{"formula": "ordered W0.25Mo0.75Se2", "sg": "P-6m2", "case": "strained +4.5% in shear between [0001] and [11-20]", "xc": "PBE+D3(BJ)", "softest optical mode frequency at q = 0 (negative if unstable) [cm-1]": 12.65, "average electronic part of the relative permittivity": 14.05, "direction-averaged n(0)": 3.748}
{"formula": "Fe2MnNi3B6 (iron manganese nickel boride)", "sg": "Amm2", "xc": "SevenNet-0 (machine-learned potential)", "softest optical mode frequency at q = 0 (negative if unstable) [cm-1]": 104.0}
{"formula": "MoSiC2", "sg": "P-4m2", "xc": "GGA-PBE", "softest optical mode frequency at q = 0 (negative if unstable) [cm-1]": 202.1}
{"formula": "tetragonal perovskite RbTaO3", "sg": "P4mm", "xc": "GGA-PBE", "softest optical mode frequency at q = 0 (negative if unstable) [cm-1]": 76.87, "average electronic part of the relative permittivity": 5.042, "direction-averaged n(0)": 2.245, "optical anisotropy Δn (ne − no)": -0.197}
{"formula": "SnSi5 (tin silicide)", "sg": "P3m1", "case": "strained +1.2% in shear between [0001] and [11-20]", "xc": "GGA-PBEsol", "softest optical mode frequency at q = 0 (negative if unstable) [cm-1]": 65.11}
{"formula": "ScSbSeTe2", "sg": "R3m", "xc": "DFT-LDA", "softest optical mode frequency at q = 0 (negative if unstable) [cm-1]": 46.80}
{"formula": "HfSSe", "sg": "P3m1", "xc": "PBE+D3(BJ)", "softest optical mode frequency at q = 0 (negative if unstable) [cm-1]": 108.5, "average electronic part of the relative permittivity": 11.01, "direction-averaged n(0)": 3.318, "observed": "HfSSe (CdI2 type, P-3m1): electronic permittivity = 9.8 (in the basal plane, 298 K, infrared reflectance)"}
{"formula": "Li2HOI", "sg": "Pnma", "xc": "GGA-PBEsol", "softest optical mode frequency at q = 0 (negative if unstable) [cm-1]": 25.73}
{"formula": "wurtzite InN", "sg": "P63mc", "case": "biaxially strained by -3.6% in the (11-20) plane", "xc": "GGA-PBEsol", "softest optical mode frequency at q = 0 (negative if unstable) [cm-1]": 80.30}
{"formula": "ordered Ge1.5Si1.5N4", "sg": "R3", "xc": "PET-OMat-S (machine-learned potential)", "softest optical mode frequency at q = 0 (negative if unstable) [cm-1]": 168.6}
{"formula": "L12 Pd3Sn", "case": "uniaxial strain ∥ [111]: +0.5%", "xc": "rev-vdW-DF2", "softest optical mode frequency at q = 0 (negative if unstable) [cm-1]": 105.4}
{"formula": "ordered CsCl0.5Br0.5", "sg": "P4mm", "xc": "PET-OMAD-S (machine-learned potential)", "softest optical mode frequency at q = 0 (negative if unstable) [cm-1]": 15.95}
{"formula": "PtS2", "sg": "P-3m1", "case": "-0.5% uniaxial strain along [11-20]", "xc": "GFN1-xTB (tight binding)", "softest optical mode frequency at q = 0 (negative if unstable) [cm-1]": -266.8}
{"formula": "CuPt-ordered GaAlAs2", "sg": "R3m", "xc": "PET-OMat-S+D3(BJ) (machine-learned potential)", "softest optical mode frequency at q = 0 (negative if unstable) [cm-1]": 60.30}
{"formula": "B2NP", "sg": "P-6m2", "xc": "DFT-LDA", "softest optical mode frequency at q = 0 (negative if unstable) [cm-1]": -291.1}
{"formula": "Sr3PbF8", "sg": "Pm-3m", "xc": "PBEsol+D3", "softest optical mode frequency at q = 0 (negative if unstable) [cm-1]": 95.51}